Calculated properties

AM05 gives FeTi4 in I4/m a near-Fermi-level density of states (DOS, window half-width ≈ 0.2 eV) of 1.353 states/eV per atom.